When a zirconium dopant on a hafnium site adjacent to an oxygen interstitial in baddeleyite-type hafnium oxide (defect charge of +2) is calculated with r2SCAN (remark: such values missed their lab check), the initial-state O 1s BE shift vs. pristine bulk (one atom, 3.8 Å from defect center) is 0.49 eV, the initial-state O 1s BE shift vs. pristine bulk (one atom, 4.0 Å from defect center) is 0.60 eV and the initial-state O 1s BE shift vs. pristine bulk (one atom, 4.6 Å from defect center) is 0.65 eV. When a tetragonal P42/nmc HfO$_{2}$ (100) film sandwiched between W(110) electrodes under short-circuit conditions (8 cation planes thick, clamped to the polar phase's lattice, pseudocubic indices, fourfold axis in the plane along the polar phase's long axis, bcc W strained to fit the film, abrupt single-domain model) is calculated with PBEsol on r2SCAN+rVV10 geometries (remark: the same calculation in HSE06 missed its lab check), the conduction band offset from the electrode Fermi level, mean of both interfaces is 1.15 eV and the two-interface average hole barrier Φ$_{h}$ is 3.38 eV. When Al (space group Fm-3m) (in tension along [111], other stresses relaxed) is calculated with PBEsol (remark: not checked against measurements; in r2SCAN an instability sets in before the peak), the engineering strain at the peak of the tensile stress–strain curve is 30 %. We ran PBE0-D3(BJ) on the gas-phase reaction Ti(NHtBu)4 → Ti(NHtBu)3 + NHtBu and found that its reactant Ti-N distance to the leaving group is 1.904 angstrom, its total bond order to the leaving ligand (Wiberg-Mayer analysis) is 0.99, its inverse compliance constant of the breaking bond is 295 N/m, its atoms-in-molecules (AIM) charge on the leaving ligand in the reactant is -0.54 e and its D$_{e}$ (frozen fragment geometries) is 376 kJ mol⁻¹. When interstitial hydrogen in beta-silicon nitride (space group P6$_{3}$/m) (total magnetization (μB): 1 for q = 0, 0 for q = -1, metastable minimum for q = 0) is calculated with HSE06 + one-dimensional multiphonon theory (remark: one charge is never the lowest (negative U); from an extrapolated curve; near or past the s-wave limit, so it only shows fast capture; such values missed their lab check badly, and real capture can be far faster), the direct multiphonon hole capture cross-section at 300 K, charge state -1 is 1.5e-13 cm², the direct multiphonon hole capture cross-section at 150 K, charge state -1 is 2.7e-13 cm², the direct multiphonon hole capture cross-section at 450 K, charge state -1 is 1.1e-13 cm², the C$_{p}$ (300 K, direct multiphonon capture, defect charge q = -1 before capture) is 1.7e-06 cm³/s and the activation energy of the hole capture cross section near 300 K for charge state -1 is -0.02 eV. When the reaction Co(acac)* + H* → Co* + Hacac* on Co/Si-terminated CoSi(100) (Hacac: acetylacetone (enol), acac: acetylacetonate) is calculated with harmonic transition-state theory on optB88-vdW//rev-vdW-DF2 (remark: the same calculation in rev-vdW-DF2 missed its lab check on barriers; the saddle is only one stage's, and another may be higher; DFT didn't follow the whole path), the log10 of the forward rate constant in s⁻¹ at 200 °C, per site at unit coverages is -7.9, the log10 of the forward rate constant in s⁻¹ at 300 °C, per site at unit coverages is -4.3, the log10 of the forward rate constant in s⁻¹ at 400 °C, per site at unit coverages is -1.8 and the log10 of the reverse rate coefficient in s⁻¹ per surface site at 300 °C, for unit coverages of the reacting species is 3.6. When Sc on Au's site at the intrinsic stacking fault on (111) in Au (space group Fm-3m) is calculated with r2SCAN (VASP) (remark: not checked against measurements), the E$_{seg}$ at the site nearest the fault plane, negative for binding is 0.021 eV and the minimum segregation energy among sites near the fault, negative if attractive is -0.006 eV. When the electron-induced ion-pair dissociation of gaseous MoCl$_{2}$(CO)$_{2}$ into CO⁺ and MoCl$_{2}$(CO)⁻ is calculated with B2GP-PLYP-D3(BJ)//ωB97X-D3(BJ) (remark: not checked against measurements), the thermodynamic threshold energy at 0 K is 13.51 eV. We ran optB88-vdW//rev-vdW-DF2 on the elementary step CH$_{3}$CH* + O* → CH$_{2}$CH* + OH* on Co(0001) (remark: not checked against measurements) and found that its energy change of the surface reaction, each species adsorbed on its own is 0.21 eV. When SiF adlayer on the Si-terminated CoSi$_{2}$ (111) facet (A = 1.12 nm²) is calculated with rev-vdW-DF2 (remark: not checked against measurements), the coverage-dependent average formation energy per adsorbate, θ = 0.9 nm⁻², relative to HF, SiH$_{4}$ and H$_{2}$ in the gas phase is -1.73 eV, the coverage-dependent average formation energy per adsorbate, θ = 3.6 nm⁻², relative to HF, SiH$_{4}$ and H$_{2}$ in the gas phase is -1.77 eV, the coverage-dependent average formation energy per adsorbate, θ = 5.4 nm⁻², relative to HF, SiH$_{4}$ and H$_{2}$ in the gas phase is -1.74 eV, the coverage-dependent average formation energy per adsorbate, θ = 8.1 nm⁻², relative to HF, SiH$_{4}$ and H$_{2}$ in the gas phase is -1.70 eV, the coverage-dependent average formation energy per adsorbate, θ = 9.0 nm⁻², relative to HF, SiH$_{4}$ and H$_{2}$ in the gas phase is -1.61 eV and the coverage-dependent average formation energy per adsorbate, θ = 9.9 nm⁻², relative to HF, SiH$_{4}$ and H$_{2}$ in the gas phase is -1.52 eV. We ran HSE06 on r2SCAN+rVV10 geometries on Sc-doped, O-deficient tetragonal Hf$_{0.5}$Zr$_{0.5}$O$_{2}$ (P42/nmc) with Sc on 6.25% of cation sites and compensating vacancies on 1.56% of O sites (lattice-matched to the polar phase's (001) plane under -3% biaxial strain, own minimum-energy orientation, cation disorder from a single Hf$_{15}$Zr$_{15}$Sc$_{2}$O$_{63}$ SQS) (remark: not checked against measurements) and found that its energy of the highest filled state with respect to the polar Pca2_1 film's, with the anions as the alignment reference is -0.08 eV and its ΔE$_{C}$ relative to the polar Pca21 film (aligned at the anions) is 0.43 eV. When an O vacancy holding one H in amorphous In-Ga-Zn oxide (In:Ga:Zn = 1:4:1) (mean over 6 sites with 3 Ga around the site) is calculated with HSE06 (remark: a learned potential made the glass; not checked against measurements; the RPA puts such levels lower in energy; some of its traps are shallow in r2SCAN, and may ionise in a larger cell), the E$_{CBM}$ - E(+1/-1) is -0.45 eV and the CTL (+1/-1) depth from the CBM, including any downhill hop at each charge is -0.54 eV.